DFT results

r2SCAN+rVV10 with HSE06 band edges gives hexagonal Nb2AlC(0001) deposited on cubic GeTe(111) (remark: this method failed a lab check: a barrier's change between two metals on one substrate) an n-type barrier height of -0.0525 eV and a p-type barrier height of 0.334 eV.

r2SCAN+rVV10 predicts that P6/mmm YbSi2(10-11) on P-62m TaN(10-10) has a work of separation of 3.42 J m⁻² and a smallest cross-interface atomic separation of 2.28 Å.

r2SCAN+rVV10 with HSE06 band edges predicts that Pnma NiGe(101) on Pm-3m CsPbCl3(110) (remark: this method failed a lab check: a barrier's change between two metals on one substrate) has a p-type barrier height of 1.01 eV.

r2SCAN+rVV10 predicts that P63/mmc Ru(10-10) on P213 FeSi(100) (remark: this method failed a lab check: work of separation) has a work of separation of 5.02 J m⁻².

r2SCAN gives Bi3Ir on amorphous ZrO2 (remark: a learned potential made the glass) a work function of the separated electrode of 3.98 eV and an unrelaxed work of separation of 0.158 J m⁻².

r2SCAN+rVV10 with HSE06 band edges predicts that a rhombohedral RbTmS2(0001)/fluorite CaF2(111) stack (remark: 4f levels left out) has a ΔE_v (RbTmS2 relative to CaF2) of 7.83 eV and a ΔE_c (RbTmS2 relative to CaF2) of 1.52 eV.

r2SCAN+rVV10 with HSE06 band edges gives the CoSi2(110)–monolayer HfS2 interface (remark: this method failed a lab check: a barrier's change between two contacts, against spectra) an n-type barrier height of 0.360 eV and a p-type barrier height of 1.69 eV.

r2SCAN+rVV10 predicts that monoclinic Ni3Sn4(20-1)/orthorhombic ZrPtGe(001), lattice match 2 has a work of separation of 2.61 J m⁻², a smallest cross-interface atomic separation of 2.36 Å and a Φ(Ni3Sn4) − Φ(ZrPtGe) of -0.103 eV.

r2SCAN+rVV10 predicts that I41md NbAs(101) on P-3m1 Ta2C(0001) has a work of separation of 4.15 J m⁻², a smallest cross-interface atomic separation of 2.45 Å and a Φ(NbAs) − Φ(Ta2C) of -0.520 eV.

r2SCAN+rVV10 predicts that the Fe(100)–monolayer MoSSe (Se side down) interface has an unrelaxed work of separation W_sep of 1.11 J m⁻², an interface distance d of 2.44 Å, a work function Φ of the contact of 3.84 eV and a vacuum level shift on adding the 2D layer of 1.14 eV.

r2SCAN+rVV10 gives hexagonal C(0001)/tetragonal BaTiO3(100), lattice match 2 a smallest cross-interface atomic separation of 3.33 Å and an interfacial dipole shift of 1.23 eV.

r2SCAN+rVV10 with HSE06 band edges predicts that a rhombohedral RbLaO2(10-14)/hexagonal MgTe(11-20) stack has a ΔE_v (RbLaO2 relative to MgTe) of -1.30 eV and a ΔE_c (RbLaO2 relative to MgTe) of 0.329 eV.